Computed values

formula & case & method & remark & result \\
\hline
clean Si(111)-2×2 with adatoms & band of the symmetric B-H stretch of BH3 bonded to Si (one mode per cell) at the reacting site after the step B2H6(g) → BH3* + BH3(g) (at an adatom and the nearest rest atom (bare Si and bare Si)), cell area 1.5 nm² & PBEsol & the product may have lower forms & harmonic wavenumber 2333 cm⁻¹ \\
β-Si3N4(0001) with 6.0 NH2 and 6.0 NH per nm² & band of the N-H stretch of hydrogen-bonded NH2 bonded to two Si (the lower in wavenumber of 2 such; one mode per cell) at the reacting site after the step N-H* + MoF6 → N-MoF5* + HF, 1.5 nm² cell & r2SCAN+rVV10 & such values missed their lab check in r2SCAN+rVV10; the product may have lower forms & harmonic wavenumber 2934 cm⁻¹; harmonic band position after H → D exchange 2144 cm⁻¹ \\